At the rev-vdW-DF2 with HSE06 band edges level, interstitial B in Aurivillius-phase SrBi2Ta2O9 (Cmc21) (with the pure elements as reservoirs) (remark: a lower state may be missing; not checked against measurements) shows an E<sub>form</sub> (E<sub>F</sub> at midgap) of -3.92 eV and a q minimizing the formation energy E<sub>f</sub>(q) at E<sub>F</sub> = E<sub>g</sub>/2 above the VBM of 3 e. At the r2SCAN on HSE06 geometries level, a N–Ti defect pair (N<sub>O</sub>–Ti<sub>Zr</sub>) in monoclinic O<sub>2</sub>Zr (P2<sub>1</sub>/c) (charge 0, spin 1/2, on the O site with 3 Zr at a mean 2.09 Å, about C1 symmetry, nucleus: Zr with 6 O at 2.05 to 2.25 Å and 1 N at 2.18 Å, 2.18 Å from the atom with the most spin) (remark: this charge is never the stable one) shows a spin-up minus spin-down electron count in the atom's Voronoi cell of 0.001 electrons. According to ωB97M-V//ωB97X-D3(BJ), the reactant complex of the gas-phase ligand exchange Ti(CH3)2CpCl + Al(CH3)3 → Ti(CH3)3Cp + Al(CH3)2Cl (singlet) (remark: not checked against measurements) has an enthalpy relative to the separated reactants at 298 K of -42.9 kJ/mol. At the r2SCAN+rVV10//rev-vdW-DF2 level, gaseous CuC10H21N2 in the saturated vapor over solid Cu2(C10H21N2)2 (C10H21N2 has SMILES CCC(C)N=C(C)[N-]C(C)CC) (molecular crystal, space group C2/c, 2 formula units per primitive cell, an ordered model of a disordered crystal) (remark: the same calculation in rev-vdW-DF2 missed its lab check on differences between like compounds; melting and decomposition are ignored; the crystal's structure is less sure, from a coarse mesh; a very soft mode may overstate the entropy and pressure) shows a molar fraction at a saturation vapour pressure of 1 Torr of 5.9e-19. According to PBEsol ΔSCF on r2SCAN+rVV10 geometries, an F atom (bonded to Pt of the surface) of the adsorbed product of the step WF6 → WF5* + F* on clean Pt(111) surface (coverage 0.94 per nm²) (remark: its lab check passed, but had no case like this; the program warned about the relaxation's electronic state; the product may have lower forms) has a binding energy of the F 1s photoemission line (zero at the Fermi level, calibrated using one measured line) of 681.45 eV. According to r2SCAN with half a core hole, an O atom (of a hydroxyl; neighbours Ga at 1.89 Å (which has 4 O), In at 2.22 Å (6 O); H at 0.966 Å; 0.97 Å from the defect) at interstitial H (charge +1; as a hydroxyl; nearest metals Ga at 2.5 Å, In at 2.7 Å, In at 3.0 Å, In at 3.3 Å and Zn at 3.5 Å) in amorphous In-Ga-Zn oxide (In:Ga:Zn = 2:1:1) (remark: such values missed their lab check; a learned potential made the glass) has an E<sub>onset</sub>(with defect) − E<sub>onset</sub>(without defect) for the same atom's O K-edge absorption of 2.39 eV and an O K-edge XANES centroid shift (same atom, with defect minus without) of 1.56 eV. According to r2SCAN+rVV10, a lone Pt atom on unsupported monolayer 1H-MoS<sub>2</sub> with one S vacancy on the upper face, under 4% in-plane biaxial tension (where it lands from below) (remark: this method missed its lab check) has a z − z<sub>mid</sub>, with z<sub>mid</sub> the mid-plane of the sheet of -2.62 Å. According to HSE06 ΔSCF, an O atom (bonded to 4 Hf at 2.03 to 2.32 Å; 2.5 Å from the defect's centre; 3.3 Å into the amorphous HfO2 from the interface) at an O vacancy (charge 0; 4.4 Å into the amorphous HfO2 from the interface) in a stack of amorphous HfO2 on amorphous In3GaZn2O8 (remark: atoms' shifts narrowly missed their lab check; one small model of the interface) has an O 1s core-electron binding energy shift (ΔCEBE), zeroed at the interior average of the amorphous HfO<sub>2</sub> film without the defect of 0.02 eV. At the r2SCAN+rVV10 level, a single Mn adatom on Ir(111) under 1.5% of biaxial compression (remark: not checked against measurements) shows an adatom migration barrier for hopping in the most favorable direction of 0.164 eV. At the HSE06 on r2SCAN geometries level, a Zn atom (bonded to 4 O at 1.98 to 2.18 Å) in amorphous mixed oxide of indium, gallium and zinc in the atomic proportions 1:1:2 (defect-free, quenched sample 8) (remark: such values missed their lab check; a learned potential made the glass) shows a zinc-67 quadrupolar coupling C_Q of 18.4 MHz. At the LAK on r2SCAN geometries level, an O atom (bonded to 3 Ga; 3.55 Å from the defect) at interstitial H (charge -1; as a hydroxyl; nearest metals Ga at 2.4 Å, Ga at 2.6 Å, Ga at 2.7 Å, Ga at 2.7 Å and Ga at 2.8 Å) in amorphous In-Ga oxide (In:Ga = 1:5) (remark: such values missed their lab check; a learned potential made the glass; metals trap two of the electrons, and in HSE06 such forms are almost never as stable as charge +1) shows a C_Q(¹⁷O) of 3.97 MHz. According to HSE06 ΔSCF on r2SCAN geometries, C on Si's site next to Ti on Si's site in β-Si3N4 (P63/m) (charge -2, atom: C with 3 N at 1.41 to 1.53 Å and 1 Ti at 2.19 Å, part of the defect) (remark: such values missed their lab check; the ground state's spin is unsure) has a C 1s core-level shift with respect to C_Si in the 0 charge state of -4.15 eV. According to r²SCAN, an O self-interstitial in cubic O<sub>3</sub>Y<sub>2</sub> (net spin 0 μB at charge 0 and 1 μB at charge -1, in a metastable form at charge 0) (remark: one charge is never the lowest (negative U)) has a generalized coordinate change ΔQ, charge states 0/-1 of 5.75 amu^½ Å and a largest atomic displacement between the 0 and -1 charge states of 1.12 Å. At the r²SCAN level, the antipolar Pbca phase of Hf<sub>0.5</sub>Zr<sub>0.5</sub>O<sub>2</sub> with Sc substituted on 12.5% of the cation sites and 3.12% of the O sites vacant for charge compensation (clamped to the polar phase's (111) plane at +2% biaxial strain, in its own lowest orientation, one quasi-random Hf14Zr14Sc4O62 cell) (remark: not checked against measurements) shows a calculated E<sub>gap</sub> (counting any defect levels) of 4.15 eV. According to r2SCAN+rVV10, the reaction InCl(g) → InCl* (adsorption of a growth species) on clean InP(110) surface (1.47 nm² cell) has a shortest bond from the adsorbed In to the surface's P of 2.71 Å, a shortest bond from the adsorbed In to the surface's In of 3.09 Å and a shortest bond from the adsorbed Cl to the surface's In of 2.59 Å. At the LAK on r2SCAN geometries level, an O atom (bonded to 1 In and 2 Ga; 3.67 Å from the defect) at an O vacancy (charge 0; the missing O was bonded to 1 In and 2 Ga; nearest metals In at 1.5 Å, Ga at 1.9 Å, In at 3.2 Å, Ga at 3.2 Å and Ga at 3.4 Å) in amorphous In-Ga oxide (In:Ga = 2:1) (remark: such values missed their lab check; a learned potential made the glass; includes a lasting rearrangement of the glass) shows a C_Q(¹⁷O) of 4.72 MHz. According to r2SCAN+rVV10, the Fe(001)/P4mm-KNbO<sub>3</sub>(001)/Fe(001) junction in short circuit (17 cation planes thick, ending in KO, bcc Fe strained to fit the film, abrupt single-domain model, planes counted from the interface that the polarization points away from) (remark: not checked against measurements) has an avg. cation Bader charge, cation plane no. 1 of 0.78 e, an avg. cation Bader charge, cation plane no. 2 of 2.85 e, an avg. cation Bader charge, cation plane no. 3 of 0.83 e, an avg. cation Bader charge, cation plane no. 4 of 2.87 e, an avg. cation Bader charge, cation plane no. 5 of 0.83 e and an avg. cation Bader charge, cation plane no. 6 of 2.87 e. According to transition-state theory on HSE06-D3(BJ)//r2SCAN+rVV10 with a ωB97M-V cluster correction, the reaction H(g) + NH2* → NH* + H2(g) (abstraction by a radical) at a surface C atom on otherwise H-terminated diamond (110) surface (a neighbouring C bears H, 1.07 nm² cell) (remark: r2SCAN+rVV10 missed its lab check on barriers) has a lg(r/s⁻¹) per free surface site, gas → TS, 1 Torr, 700 °C of 3.2, a lg(r/s⁻¹) per free surface site, gas → TS, 1 Torr, 900 °C of 3.4 and a lg(r/s⁻¹) per free surface site, gas → TS, 1 Torr, 1100 °C of 3.6. According to LAK on r2SCAN geometries, an In atom (bonded to 6 O; 2.50 Å from the defect) at interstitial H (charge +1; as a hydroxyl; nearest metals Zn at 2.4 Å, In at 2.5 Å, Zn at 2.5 Å, Ga at 2.6 Å and Zn at 2.7 Å) in amorphous mixed oxide of indium, gallium and zinc in the atomic proportions 3:2:1 (remark: such values missed their lab check, which had only other elements; a learned potential made the glass) has a nuclear quadrupole interaction constant C_Q(¹¹⁵In) of -78 MHz. According to LAK on r2SCAN geometries, an In atom (bonded to 5 O; 3.06 Å from the defect) at an O vacancy with one H 2.6 Å away (charge -1; as H on metal; the missing O was bonded to 4 In; the metals nearest to the vacant site are In at 1.8 Å, In at 2.1 Å, In at 2.3 Å, In at 3.0 Å and In at 3.9 Å) in amorphous In2O3 (remark: such values missed their lab check, which had only other elements; a learned potential made the glass; it may ionize in a larger cell; metals trap two of the electrons, and in HSE06 such forms are almost never as stable as charge +1; the sign means little, as η is near 1) has a nuclear quadrupole interaction constant C_Q(¹¹⁵In) of -171 MHz. According to LAK on r2SCAN geometries, an H atom (of a hydroxyl; nearest O at 0.973 and 2.26 Å; its O has Zn at 2.25 Å (which has 4 O), In at 2.25 Å (4 O), In at 2.40 Å (6 O)) at interstitial H (charge -1; as a hydroxyl; nearest metals Zn at 2.5 Å, Zn at 2.7 Å, In at 2.8 Å, In at 2.8 Å and In at 2.9 Å) in amorphous indium-zinc oxide (5:1 In:Zn) (remark: such values missed their lab check, which had only other elements; a learned potential made the glass; it may ionize in a larger cell; metals trap two of the electrons, and in HSE06 such forms are almost never as stable as charge +1) has a nuclear quadrupole coupling constant C_Q of ²H of 0.284 MHz and an EFG asymmetry parameter η of 0.03. According to r2SCAN ΔSCF on r2SCAN+rVV10 geometries, a C atom (in CH3; bonded to 3 H, and to Ge of the surface) of the adsorbed product of the step Ge-H* + AlMe2(OiPr) → Ge-Me* + AlHMe(OiPr) on H/Ge(100)-(2×1) (1 ML, one H per dimer atom) (coverage 0.78 per nm²) (remark: not checked against measurements; the product may have lower forms) has a chemical shift of the carbon 1s binding energy relative to carbon bound to 3 H and Al in dimethylaluminium isopropoxide vapour of -0.92 eV, an initial-state part of the C 1s shift (relative to C bonded to 3 H and Al in gaseous AlMe2(OiPr)) of 1.22 eV and a screening contribution to the C 1s CLS vs. C bonded to 3 H and Al in gas-phase dimethylaluminum isopropoxide of -2.14 eV. According to r2SCAN-D4/SMD//B3LYP-D4, the cleavage of the In–O bond by H<sub>2</sub>O<sub>2</sub> (O–O bond retained) in water for the In(OH)F(H<sub>2</sub>O)-OIn(OH)<sub>2</sub>(H<sub>2</sub>O) cluster model of In<sub>2</sub>O<sub>3</sub> (3 further explicit waters, etchant at 1 mol/L, an alternative to the lowest path found, a path on which the metal first binds the new group) (remark: this method missed its lab check; the metal has fewer neighbors than in many solids, so may react far more easily than its film; the metal may hold too few waters; ωB97M-V's barriers on metals are below measured ones; forms with a further bridge, which can be much lower, were left out) has a Gibbs free energy barrier at 25 °C (largest rise from the reactants or any preceding minimum) of 46.1 kJ/mol. According to PBEsol, the band of the Mo-O stretch of O bonded to Mo and Si (mixed with the Si-O stretch of O bonded to Mo and Si; one mode per cell) at the reacting site before the step O-MoCl4* + H2S → O-MoCl3(SH)* + HCl (earlier: MoCl5 binds at O-H and loses Cl as HCl) on α-cristobalite SiO<sub>2</sub>(101) with a single-silanol density of 4.9 nm⁻² (1.6 nm² cell) has a mean internuclear distance r of the bonds taking part in the stretch of 1.792 Å.